Relaxed structures from a DFT study of these cases:
- C on O's site with added H near the interface of amorphous Al2O3 on amorphous InGaZn4O7
- C on O's site near the interface of amorphous Al2O3 on amorphous InGaZn4O7

They can include metastable forms and reference structures, such as a clean host or a free molecule. Learned potentials proposed many of the starting structures, and made any amorphous part.

A periodic cell (Al52CGa11HIn11O154Zn44, charge -1), relaxed in r2SCAN:
274
Lattice="11 0 0 0 11 0 0 0 25.5228" pbc="T T T"
Zn 0.546 1.342 0.047
Zn 3.574 4.424 0.073
O 8.553 7.712 0.123
O 5.549 3.949 0.167
Al 10.673 4.597 0.346
Zn 5.088 8.593 0.362
Ga 6.63 0.439 0.504
Zn 2.187 6.996 0.479
In 7.486 5.726 0.634
Zn 10.472 7.915 0.576
O 6.993 9.674 0.565
O 3.222 8.861 0.792
Zn 8.614 2.212 1.414
O 5.949 7.157 1.389
O 3.002 5.597 1.474
O 10.45 1.501 1.677
O 3.971 1.829 1.655
O 6.838 1.298 2.099
O 7.759 3.846 2.057
O 10.89 4.438 2.117
In 7.736 8.328 2.106
O 0.969 7.576 2.19
In 5.698 3.134 2.291
O 8.539 6.414 2.385
Zn 4.497 6.449 2.467
Zn 10.789 10.767 2.474
Zn 1.38 5.649 2.674
Zn 2.56 8.865 2.687
O 9.635 9.236 2.713
O 1.729 10.63 2.917
Ga 3.105 0.938 3.037
Zn 0.377 2.66 3.072
O 4.909 4.8 3.379
In 9.031 4.744 3.515
O 7.043 9.626 3.555
O 3.89 7.841 3.728
Zn 10.626 7.774 3.693
Zn 6.242 0.538 3.816
O 2.186 2.379 3.783
O 4.358 10.849 3.797
O 5.351 2.401 4.353
Ga 8.729 10.143 4.376
O 10.369 0.209 4.455
O 1.957 5.415 4.526
Zn 5.521 8.716 4.521
O 10.238 3.23 4.554
In 3.414 3.795 4.765
O 9.915 6.249 4.829
Zn 5.946 5.509 4.885
O 6.755 7.163 4.949
Zn 1.061 10.361 4.909
O 1.004 8.402 5.031
O 7.802 0.614 5.141
Zn 2.641 7.241 5.181
O 7.704 4.363 5.306
O 9.191 8.812 5.525
Zn 9.52 1.634 5.625
Zn 4.269 0.208 5.709
In 0.269 4.738 5.833
Ga 8.344 7.165 5.838
H 8.399 4.41 6.058
O 5.544 9.766 6.139
O 2.359 0.106 6.15
In 6.331 2.944 6.207
O 4.787 4.565 6.168
O 1.927 3.509 6.608
In 10.816 7.968 6.804
Zn 1.548 1.632 6.947
O 3.38 7.874 6.865
Zn 6.877 0.098 6.97
O 5.107 1.421 6.992
O 9.676 4.29 7.14
O 0.94 6.176 7.338
O 10.679 1.343 7.356
O 7.826 1.893 7.393
Zn 2.568 9.581 7.439
C 8.929 7.048 7.712
Zn 5.185 8.679 7.693
Zn 4.864 5.203 8.018
O 0.763 9.319 7.965
Zn 9.615 2.744 8.234
O 6.567 4.278 8.297
Zn 2.549 6.823 8.263
Ga 1.98 3.875 8.468
O 5.583 6.96 8.522
Zn 4.138 1.105 8.601
Zn 10.29 5.709 8.576
Zn 7.463 5.985 8.566
O 6.722 9.927 8.594
Zn 0.028 10.928 8.645
O 3.866 10.173 8.812
O 2.502 2.123 8.906
Zn 6.888 2.522 8.992
In 8.343 8.687 8.972
O 3.243 5.053 9.11
O 0.377 4.047 9.359
O 9.486 10.293 9.741
O 5.572 1.475 9.971
O 2.628 7.633 9.985
O 8.651 2.309 10.075
O 1.208 0.011 10.247
O 10.631 6.768 10.348
Zn 5.823 10.389 10.292
O 7.56 7.273 10.42
Zn 5.588 7.351 10.425
In 2.891 9.643 10.655
Ga 8.651 0.561 10.835
In 2.068 1.774 10.992
Ga 1.217 7.233 11.059
Zn 0.328 4.538 11.244
Zn 3.491 5.155 11.186
O 4.853 8.97 11.291
O 6.52 3.858 11.435
Zn 10.808 10.017 11.359
Ga 5.281 2.455 11.482
Ga 8.302 3.521 11.454
O 3.633 3.236 11.607
Zn 9.06 7.03 11.577
O 7.212 10.779 11.57
O 9.448 4.875 11.744
O 3.468 0.383 11.82
O 4.959 6.203 11.945
O 1.221 8.832 11.98
O 9.946 0.577 12.119
O 1.756 5.751 12.109
O 0.716 2.82 12.191
O 9.438 8.727 12.585
Zn 6.452 5.365 12.806
O 8.405 2.513 13.028
Zn 4.75 7.908 12.982
Zn 7.794 9.662 13.028
O 5.55 1.647 13.224
Ga 10.234 2.068 13.185
Al 4.044 0.542 13.456
O 8.005 6.282 13.595
Zn 0.056 8.618 13.629
Zn 9.681 5.374 13.713
O 3.023 7.558 13.879
Al 2.019 6.085 13.996
Zn 1.589 2.761 14.122
Zn 4.288 3.264 14.095
O 6.375 8.393 14.092
Ga 7.024 2.384 14.226
O 0.216 6.708 14.2
O 2.738 4.449 14.266
O 3.137 1.657 14.367
O 10.455 3.792 14.379
O 6.187 4.096 14.357
O 4.223 9.998 14.354
O 0.214 1.325 14.485
O 7.226 10.705 14.634
O 1.248 9.658 14.813
Al 7.58 7.351 14.959
Al 2.859 8.931 14.957
Al 5.802 9.807 15.254
Al 0.386 0.027 15.564
O 7.773 1.914 15.847
O 9.055 7.859 15.834
Al 8.138 0.211 16.024
O 4.333 5.722 16.019
O 1.806 6.043 15.972
Al 0.174 6.751 16.032
O 9.725 10.457 15.967
Al 10.731 3.807 16.099
Al 5.887 4.815 16.064
O 4.589 3.27 16.171
Al 2.94 4.472 16.155
O 6.807 6.418 16.216
O 1.464 3.294 16.263
O 5.323 0.195 16.564
O 10.098 5.457 16.587
O 3.178 8.437 16.607
O 6.354 8.931 16.699
O 7.38 4.202 16.999
Al 9.739 8.994 16.971
O 0.917 0.539 17.082
Al 4.828 1.81 17.127
O 0.339 8.225 17.061
O 9.838 2.904 17.251
Al 3.499 6.522 17.414
Al 1.607 2.022 17.527
Al 8.547 5.405 17.543
Al 7.948 2.588 17.565
O 7.732 0.006 17.755
Al 6.408 7.485 17.789
O 3.046 4.753 17.937
Al 1.918 8.682 17.853
O 3.274 1.561 17.954
Al 6.064 10.271 17.991
O 6.16 2.362 18.224
O 5.018 6.568 18.431
O 7.773 6.633 18.567
O 2.41 7.217 18.637
O 9.493 9.448 18.672
O 1.084 2.954 18.931
O 2.224 10.06 18.867
O 8.785 1.918 19.105
Al 10.197 3.096 19.112
O 9.155 4.593 19.093
O 5.954 8.837 19.072
O 5.084 0.165 19.341
Al 8.937 0.153 19.253
Al 3.321 0.379 19.282
Al 2.494 4.203 19.496
Al 5.724 3.108 19.741
O 3.924 3.106 20.108
O 6.443 4.703 20.056
O 1.118 5.313 20.076
Al 5.179 5.94 20.074
Al 10.004 8.514 20.066
Al 8.173 5.643 20.157
O 0.73 8.43 20.156
O 10.675 0.274 20.276
Al 2.015 6.978 20.348
O 9.349 6.997 20.459
Al 1.176 10.162 20.451
O 3.557 5.582 20.63
Al 5.019 8.65 20.565
O 7.752 10.809 20.559
O 2.436 0.439 20.827
Al 6.108 0.353 20.895
O 10.521 3.051 20.953
O 3.298 8.335 20.984
O 5.889 2.08 21.164
O 5.849 7.167 21.17
Al 0.553 4.391 21.439
O 9.521 9.193 21.638
Al 10.735 1.45 21.685
O 5.275 9.988 21.653
Al 4.231 2.629 21.855
O 2.175 3.774 22.042
O 8.37 5.556 22.015
O 1.826 6.651 22.153
Al 9.041 7.306 22.188
Al 8.408 10.475 22.231
O 0.933 10.083 22.4
O 9.224 1.132 22.526
Al 3.276 5.345 22.514
Al 2.334 0.322 22.632
O 3.945 1.154 22.794
O 4.697 4.086 22.801
Al 2.974 8.064 22.768
O 6.826 0.315 22.959
O 1.05 1.636 22.961
O 10.774 4.845 22.969
O 7.631 7.962 22.97
O 4.215 6.822 23.146
Al 5.977 7.225 23.061
Al 8.943 4.587 23.34
O 10.444 7.506 23.272
O 7.537 3.375 23.376
Al 10.616 9.306 23.427
Al 5.062 10.531 23.387
Al 7.875 1.656 23.541
O 3.26 9.822 23.477
Al 0.821 6.38 23.696
Al 1.662 3.306 23.784
O 8.965 9.949 23.903
Al 6.027 4.219 23.974
O 2.273 5.107 24.095
O 6.548 5.874 24.147
O 5.745 8.851 24.07
O 1.953 7.854 24.262
Al 7.709 8.864 24.556
O 3.051 2.775 24.756
Al 2.127 9.553 25.026
O 5.047 0.389 25.056
O 0.409 3.204 25.082
O 9.065 4.706 25.114
O 0.298 9.522 25.145
O 7.981 1.437 25.255
O 2.178 0.336 25.372
Al 3.628 1.349 25.516
O 0.322 6.181 25.46

A periodic cell (Al52CGa11HIn11O154Zn44, charge -1), relaxed in r2SCAN:
274
Lattice="11 0 0 0 11 0 0 0 25.5228" pbc="T T T"
Al 3.617 1.345 -0.001
Zn 3.544 4.425 0.057
Zn 0.553 1.336 0.195
O 5.548 3.972 0.155
O 8.514 7.638 0.232
Al 10.639 4.589 0.33
Zn 5.029 8.588 0.324
Zn 2.178 6.994 0.408
Ga 6.633 0.473 0.511
Zn 10.491 7.931 0.519
O 6.99 9.701 0.53
In 7.359 5.713 0.581
O 3.174 8.848 0.764
Zn 8.614 2.279 1.388
O 2.934 5.61 1.433
O 5.925 7.157 1.361
O 3.981 1.833 1.66
O 10.421 1.567 1.805
O 7.766 4 1.985
O 6.876 1.37 2.099
O 10.794 4.478 2.127
O 0.84 7.601 2.128
In 7.694 8.452 2.084
In 5.688 3.179 2.276
Zn 4.403 6.509 2.412
Zn 1.317 5.701 2.636
Zn 2.365 8.909 2.635
O 9.556 9.394 2.754
O 1.711 10.705 2.818
Zn 10.792 10.877 2.757
Ga 3.071 0.94 3.032
O 8.275 6.694 3.054
Zn 0.364 2.712 3.163
O 4.8 4.828 3.275
O 6.936 9.684 3.549
In 9.03 4.673 3.562
O 3.759 7.923 3.613
Zn 10.543 7.84 3.664
O 2.192 2.423 3.758
Zn 6.291 0.67 3.879
O 4.393 10.985 3.855
O 5.533 2.531 4.364
O 2.019 5.439 4.439
Zn 5.277 8.968 4.386
Ga 8.646 10.08 4.457
O 10.306 0.143 4.732
O 10.255 3.249 4.713
In 3.432 3.788 4.732
Zn 5.708 5.654 4.781
O 10.101 6.133 4.791
Ga 8.097 6.904 4.976
O 0.925 8.361 4.984
O 7.565 4.937 5.108
Zn 2.591 7.294 5.114
O 7.727 0.473 5.314
O 6.296 7.368 5.313
O 9.03 8.505 5.319
Zn 0.875 10.266 5.487
In 0.435 4.783 5.737
Zn 4.288 0.423 5.764
Zn 9.479 1.593 5.898
O 4.682 4.645 6.124
O 2.433 0.199 6.217
In 6.504 3.248 6.197
O 5.281 9.766 6.175
O 1.92 3.515 6.614
In 10.643 7.842 6.739
O 3.329 7.804 6.825
Zn 6.734 10.923 6.943
O 5.377 1.506 6.996
H 8.202 6.841 7.043
Zn 1.587 1.624 7.125
Zn 5.365 8.113 7.115
O 8.221 2.426 7.164
O 0.837 6.072 7.363
O 0.704 9.517 7.459
Zn 2.752 9.591 7.506
O 10.736 1.47 7.597
C 8.966 6.967 7.825
Zn 4.803 5.163 8.014
O 6.375 4.117 8.208
Zn 2.461 6.803 8.223
Ga 2.023 3.912 8.471
O 5.676 6.854 8.499
Zn 4.281 1.224 8.572
Zn 9.752 2.849 8.585
O 6.886 9.968 8.576
Zn 0.009 10.841 8.694
O 2.611 2.185 8.906
Zn 7.068 2.425 8.857
Zn 7.484 5.709 8.859
Zn 10.238 5.736 8.874
O 3.853 10.352 8.908
O 3.218 5.131 9.14
In 8.325 8.58 9.093
O 0.447 4.032 9.382
O 8.826 4.382 9.441
O 2.438 7.78 9.834
O 9.567 10.118 9.829
O 5.699 1.466 9.939
O 8.601 1.998 10.121
Zn 5.751 10.326 10.154
O 1.2 0.011 10.261
O 10.597 6.949 10.372
Zn 5.572 7.339 10.382
O 7.535 7.155 10.515
In 2.89 9.668 10.689
Ga 8.594 0.355 10.905
In 2.155 1.757 10.976
Ga 1.215 7.265 11.082
Ga 8.451 3.647 11.162
Zn 3.53 5.117 11.219
Zn 0.399 4.484 11.33
O 4.798 8.896 11.251
Ga 5.428 2.488 11.422
O 6.627 3.899 11.396
Zn 10.848 9.993 11.444
O 7.156 10.476 11.51
O 3.734 3.213 11.598
Zn 9.063 6.951 11.691
O 3.506 0.373 11.825
O 9.607 4.921 11.907
O 4.978 6.177 11.93
O 1.793 5.768 12.085
O 1.272 8.83 12.057
O 0.738 2.728 12.16
O 9.843 0.422 12.255
O 9.444 8.63 12.681
Zn 6.519 5.352 12.754
O 8.474 2.621 12.916
Zn 4.762 7.87 12.962
Ga 10.221 2.01 13.147
Zn 7.788 9.549 13.057
O 5.641 1.644 13.166
Al 4.128 0.561 13.435
O 8.016 6.238 13.659
Zn 0.06 8.581 13.691
Zn 9.686 5.313 13.82
O 3.052 7.542 13.897
Zn 4.32 3.285 14.015
Al 2.05 6.081 14.015
Ga 7.119 2.443 14.127
Zn 1.594 2.729 14.135
O 6.34 8.32 14.124
O 3.201 1.681 14.326
O 6.194 4.095 14.333
O 2.743 4.441 14.267
O 0.273 6.676 14.264
O 4.24 10.004 14.334
O 10.543 3.752 14.413
O 0.241 1.293 14.451
O 7.233 10.621 14.633
O 1.262 9.642 14.838
Al 2.882 8.939 14.942
Al 7.574 7.321 14.99
Al 5.797 9.764 15.251
Al 0.394 0.016 15.557
O 7.798 1.894 15.78
O 9.022 7.852 15.876
Al 8.148 0.19 15.983
Al 5.906 4.777 16.047
O 4.372 5.702 16.024
O 1.88 6.036 16.041
O 9.739 10.445 15.967
Al 10.764 3.779 16.126
Al 0.239 6.708 16.084
O 4.598 3.255 16.154
Al 2.996 4.423 16.159
O 1.5 3.274 16.284
O 6.856 6.368 16.27
O 5.322 0.169 16.555
O 10.118 5.436 16.607
O 3.197 8.447 16.597
O 6.325 8.895 16.709
O 7.395 4.152 16.981
Al 9.746 8.983 16.97
O 0.926 0.523 17.079
Al 4.831 1.788 17.094
O 0.344 8.209 17.072
O 9.857 2.857 17.251
Al 3.479 6.501 17.387
Al 1.614 2.002 17.536
Al 7.958 2.541 17.529
Al 8.514 5.411 17.509
O 7.736 0.002 17.727
Al 6.403 7.468 17.807
Al 1.934 8.681 17.828
O 3.284 1.544 17.946
O 3.085 4.722 17.949
Al 6.069 10.25 17.971
O 6.159 2.328 18.206
O 4.991 6.589 18.442
O 7.755 6.608 18.596
O 2.398 7.209 18.622
O 9.488 9.436 18.675
O 1.085 2.931 18.944
O 2.22 10.045 18.866
O 8.774 1.9 19.101
Al 10.183 3.079 19.1
O 9.15 4.578 19.072
O 5.992 8.836 19.091
Al 8.93 0.138 19.238
O 5.078 0.134 19.33
Al 3.321 0.363 19.269
Al 2.493 4.181 19.49
Al 5.719 3.084 19.716
O 6.425 4.68 20.049
O 3.917 3.08 20.105
O 1.11 5.295 20.062
Al 8.173 5.618 20.137
Al 5.166 5.923 20.063
Al 9.999 8.5 20.065
O 0.722 8.417 20.171
O 10.673 0.255 20.276
Al 2 6.963 20.326
Al 1.177 10.149 20.44
O 9.353 6.977 20.461
O 3.547 5.564 20.631
Al 5.019 8.639 20.553
O 7.754 10.799 20.561
O 2.444 0.424 20.822
Al 6.101 0.329 20.858
O 10.496 3.037 20.948
O 3.295 8.325 20.974
O 5.886 2.053 21.149
O 5.834 7.151 21.173
Al 0.54 4.37 21.422
O 9.505 9.174 21.647
Al 10.728 1.436 21.674
O 5.283 9.974 21.653
Al 4.231 2.601 21.837
O 2.154 3.765 22.039
O 8.356 5.532 22.002
O 1.807 6.635 22.135
Al 9.024 7.28 22.18
Al 8.393 10.462 22.236
O 0.932 10.069 22.393
O 9.227 1.103 22.537
Al 3.251 5.327 22.496
Al 2.326 0.318 22.622
Al 2.955 8.056 22.745
O 3.943 1.142 22.802
O 4.674 4.06 22.789
O 1.047 1.631 22.938
O 6.826 0.3 22.985
O 10.76 4.814 22.967
Al 5.948 7.212 23.041
O 7.626 7.905 23.005
O 4.187 6.81 23.147
Al 8.93 4.573 23.326
O 10.416 7.481 23.278
O 7.528 3.358 23.369
Al 10.601 9.29 23.394
Al 5.059 10.538 23.38
Al 7.879 1.642 23.539
O 3.256 9.816 23.473
Al 0.801 6.357 23.67
Al 1.632 3.276 23.779
Al 6.007 4.192 23.938
O 8.945 9.904 23.912
O 2.248 5.093 24.085
O 6.506 5.852 24.113
O 5.737 8.835 24.066
O 1.917 7.855 24.223
Al 7.692 8.826 24.562
O 3.032 2.77 24.763
Al 2.099 9.561 24.993
O 5.045 0.391 25.07
O 0.385 3.174 25.11
O 9.026 4.736 25.106
O 0.276 9.519 25.109
O 7.995 1.456 25.259
O 2.16 0.34 25.363
O 0.301 6.161 25.439

A periodic cell (Al52CGa11HIn11O154Zn44, charge -1), relaxed in r2SCAN:
274
Lattice="11 0 0 0 11 0 0 0 25.5228" pbc="T T T"
Al 3.615 1.343 0.029
Zn 0.543 1.333 0.131
Zn 3.55 4.413 0.076
O 8.553 7.71 0.138
O 5.522 3.931 0.175
Zn 5.056 8.599 0.349
Al 10.662 4.584 0.356
Ga 6.629 0.454 0.497
Zn 2.172 6.983 0.451
O 6.985 9.687 0.542
Zn 10.481 7.927 0.562
In 7.493 5.746 0.667
O 3.188 8.851 0.794
Zn 8.619 2.22 1.422
O 5.928 7.172 1.374
O 2.963 5.597 1.465
O 3.967 1.825 1.69
O 10.445 1.514 1.758
O 7.764 3.867 2.048
O 6.845 1.312 2.093
O 10.859 4.438 2.133
In 7.726 8.374 2.078
O 0.886 7.58 2.164
In 5.704 3.161 2.283
Zn 4.449 6.485 2.424
O 8.451 6.457 2.498
Zn 1.336 5.666 2.666
Zn 2.428 8.854 2.664
O 9.59 9.302 2.729
Zn 10.767 10.825 2.652
O 1.716 10.645 3.003
Ga 3.091 0.934 3.07
Zn 0.362 2.7 3.132
O 4.869 4.838 3.346
In 8.979 4.736 3.583
O 6.982 9.593 3.551
Zn 10.525 7.765 3.697
O 3.832 7.887 3.674
Zn 6.29 0.596 3.831
O 2.192 2.395 3.813
O 4.399 10.926 3.861
O 5.475 2.48 4.363
Zn 5.367 8.91 4.433
Ga 8.689 10.031 4.434
O 2.004 5.404 4.489
O 10.346 0.106 4.649
O 10.194 3.193 4.626
In 3.453 3.795 4.763
Zn 5.836 5.651 4.811
O 10.053 6.149 4.828
O 0.989 8.369 4.975
Zn 2.617 7.234 5.13
Zn 1.089 10.323 5.066
O 7.775 0.493 5.178
O 7.632 4.854 5.283
O 6.423 7.321 5.449
O 9.117 8.52 5.363
Zn 4.323 0.373 5.766
Zn 9.481 1.579 5.776
In 0.355 4.727 5.779
Ga 8.224 6.865 5.87
O 2.441 0.134 6.202
In 6.467 3.177 6.167
O 4.758 4.606 6.179
O 5.44 9.809 6.195
O 1.922 3.502 6.625
In 10.781 7.914 6.727
H 8.976 4.33 6.774
O 3.391 7.804 6.813
Zn 6.849 0.124 6.933
Zn 1.584 1.614 7.018
O 5.255 1.564 7.016
Zn 5.367 8.127 7.09
O 8.013 2.091 7.209
O 9.822 4.239 7.242
O 0.943 6.133 7.368
O 10.741 1.316 7.478
Zn 2.78 9.578 7.493
C 8.94 6.989 7.723
O 0.862 9.314 7.751
Zn 4.873 5.115 8.064
O 6.611 4.25 8.302
Zn 2.545 6.842 8.26
Zn 9.86 2.718 8.472
Ga 1.973 3.915 8.471
O 5.611 6.892 8.52
Zn 4.19 1.221 8.58
O 7.004 10.225 8.628
Zn 10.348 5.819 8.677
Zn 7.48 5.962 8.683
Zn 0.112 10.799 8.655
O 2.524 2.179 8.927
Zn 6.974 2.427 8.861
In 8.332 8.69 8.908
O 3.894 10.331 8.919
O 3.235 5.076 9.137
O 0.352 4.027 9.375
O 9.588 10.171 9.77
O 5.629 1.526 9.941
O 2.6 7.691 9.957
O 8.66 2.244 10.054
Zn 5.774 10.382 10.153
O 1.232 0.007 10.272
O 10.656 6.772 10.424
O 7.561 7.279 10.399
Zn 5.571 7.397 10.391
In 2.914 9.673 10.691
Ga 8.628 0.449 10.753
In 2.106 1.775 10.999
Ga 1.255 7.253 11.1
Zn 3.521 5.14 11.211
Zn 0.338 4.54 11.283
O 4.859 8.971 11.291
Ga 8.309 3.466 11.437
O 6.545 3.864 11.437
Zn 10.837 10.023 11.409
Ga 5.324 2.451 11.47
O 7.173 10.72 11.509
O 3.672 3.232 11.635
Zn 9.039 7.06 11.601
O 9.444 4.838 11.715
O 3.49 0.402 11.847
O 4.982 6.211 11.92
O 1.245 8.84 12.03
O 9.897 0.566 12.08
O 1.782 5.746 12.109
O 0.725 2.802 12.182
O 9.426 8.729 12.623
Zn 6.471 5.364 12.786
O 8.414 2.513 13.04
Zn 4.762 7.901 12.976
Zn 7.767 9.675 13.005
O 5.571 1.649 13.226
Ga 10.234 2.031 13.157
Al 4.068 0.549 13.477
O 8.027 6.281 13.574
Zn 9.684 5.337 13.69
Zn 0.041 8.606 13.658
O 3.036 7.546 13.882
Al 2.026 6.079 14.01
Zn 1.588 2.741 14.132
Zn 4.292 3.272 14.068
O 6.378 8.377 14.095
Ga 7.03 2.396 14.23
O 0.22 6.688 14.193
O 2.737 4.441 14.267
O 0.227 1.282 14.443
O 3.155 1.66 14.388
O 10.473 3.771 14.373
O 6.191 4.106 14.35
O 4.227 9.991 14.358
O 7.224 10.692 14.633
O 1.248 9.637 14.835
Al 7.596 7.342 14.947
Al 2.866 8.919 14.959
Al 5.805 9.791 15.255
Al 0.384 0.014 15.563
O 7.77 1.906 15.848
O 9.072 7.846 15.826
Al 8.133 0.202 16.023
O 4.335 5.72 16.017
O 1.804 6.038 15.973
Al 0.165 6.742 16.027
O 9.722 10.449 15.969
Al 10.731 3.802 16.097
Al 5.887 4.812 16.058
O 4.596 3.269 16.165
Al 2.947 4.46 16.153
O 6.824 6.409 16.209
O 1.464 3.287 16.259
O 5.322 0.186 16.564
O 10.093 5.447 16.582
O 3.182 8.422 16.609
O 6.356 8.922 16.703
O 7.375 4.192 16.997
Al 9.74 8.985 16.971
O 0.907 0.543 17.076
Al 4.828 1.805 17.118
O 0.337 8.21 17.066
O 9.837 2.896 17.247
Al 3.498 6.515 17.413
Al 1.606 2.02 17.524
Al 8.539 5.401 17.535
Al 7.945 2.581 17.565
Al 6.406 7.477 17.79
Al 1.917 8.667 17.85
O 7.728 10.998 17.755
O 3.273 1.556 17.946
O 3.046 4.744 17.935
Al 6.06 10.263 17.991
O 6.156 2.353 18.223
O 5.018 6.558 18.43
O 7.77 6.626 18.568
O 2.411 7.207 18.64
O 9.485 9.437 18.671
O 1.083 2.949 18.928
O 2.215 10.051 18.856
O 8.781 1.911 19.102
Al 10.194 3.089 19.107
O 9.149 4.585 19.088
O 5.946 8.83 19.076
Al 8.931 0.146 19.251
O 5.076 0.157 19.338
Al 3.314 0.369 19.269
Al 2.49 4.196 19.493
Al 5.718 3.103 19.737
O 3.918 3.103 20.107
O 6.437 4.697 20.056
O 1.113 5.303 20.077
Al 5.173 5.935 20.077
Al 9.996 8.502 20.063
Al 8.168 5.63 20.154
O 0.722 8.42 20.151
O 10.665 0.265 20.27
Al 2.009 6.967 20.349
Al 1.168 10.154 20.44
O 9.342 6.985 20.46
O 3.551 5.577 20.634
Al 5.013 8.646 20.571
O 7.742 10.806 20.558
O 2.428 0.433 20.812
Al 6.097 0.351 20.889
O 10.517 3.042 20.947
O 3.289 8.331 20.989
O 5.884 2.077 21.162
O 5.838 7.162 21.178
Al 0.548 4.378 21.441
O 9.506 9.185 21.633
Al 10.729 1.441 21.679
O 5.267 9.988 21.655
Al 4.226 2.628 21.855
O 2.169 3.764 22.048
O 8.358 5.547 22.017
O 1.816 6.639 22.153
Al 9.026 7.297 22.186
Al 8.397 10.474 22.228
O 0.926 10.075 22.381
O 9.216 1.127 22.521
Al 3.265 5.334 22.519
Al 2.327 0.318 22.613
O 3.937 1.148 22.785
O 4.69 4.08 22.811
Al 2.962 8.059 22.769
O 6.819 0.315 22.969
O 1.047 1.625 22.951
O 10.762 4.828 22.972
O 7.62 7.945 22.981
Al 5.963 7.215 23.071
O 4.201 6.815 23.154
O 10.431 7.496 23.266
O 7.528 3.373 23.388
Al 8.928 4.588 23.351
Al 10.607 9.3 23.41
Al 5.051 10.541 23.388
Al 7.875 1.654 23.544
O 3.242 9.829 23.485
Al 0.804 6.365 23.69
Al 1.644 3.281 23.79
O 8.955 9.94 23.894
Al 6.018 4.215 23.99
O 2.258 5.092 24.098
O 5.727 8.851 24.066
O 6.537 5.87 24.169
O 1.935 7.851 24.252
Al 7.701 8.86 24.552
O 3.03 2.755 24.771
Al 2.108 9.557 25.023
O 5.035 0.396 25.065
O 0.389 3.179 25.097
O 9.053 4.715 25.126
O 0.285 9.524 25.119
O 7.995 1.44 25.259
O 2.166 0.326 25.435
O 0.308 6.165 25.453
